According to r²SCAN, monoclinic HfO₂ (1̄11) twin boundary, Al on Hf site (charge -1, one solute atom per 1.32 nm²) (remark: not checked against measurements; no finite-size charge correction; the two grains differ in potential) has a min E_seg vs. substitutional solute in bulk HfO₂ (E_seg < 0: segregation favored) of -0.60 eV.

At the r2SCAN+rVV10//rev-vdW-DF2 level, Si₃H₈_ads + F_ads → SiH₃SiH₂SiH₂_ads + HF_ads on the Si-terminated tetragonal MoSi₂(112) surface pre-covered by 14.5 fluorine atoms per square nanometre (1.24 nm² cell) (remark: not checked against measurements; the surface itself rearranges; the layer rearranges into a lower form than its reference; an adsorbed state may be short-lived; the layer rearranges into a higher form than its reference, and a lower one may exist; the layer has a lower arrangement that the search missed; may include a further rebuilding of the surface) shows a ΔE of reaction with adsorbates at infinite separation of 1.25 eV.